Calculated properties

Compound  Case  Theory  Remark  ΔE_bulk of the parent phase relative to the m-phase (P21/c) [meV per cation]
free-standing (110) slab of tetragonal (P42/nmc) Hf0.5Zr0.5O2 with 6 cation layers  indexed on a 3.6 × 3.6 × 5.2 Å cell, Hf and Zr in alternate planes, 2×1 cell, bare, held to its symmetry  one-shot HSE06 on r2SCAN+rVV10 orbitals and geometries  not checked against measurements  125.9
free-standing (001) slab of tetragonal (P42/nmc) HfO2 with 6 cation layers  Miller indices referred to a 3.6 × 3.6 × 5.2 Å cell, NH substituted for O, 1 per 25 Å² surface cell on each side  one-shot HSE06 on r2SCAN+rVV10 orbitals and geometries  not checked against measurements  155.5
freestanding (011)-oriented ZrO2 thin film 8 cation layers thick, cut from the ferroelectric orthorhombic Pca2_1 phase  c is the polar axis, 1 O per 38 Å² exchanged for Cl on each surface (2 Cl per O), faces assigned from the as-cleaved polarization  PBEsol on r2SCAN+rVV10 geometries  not checked against measurements  52.3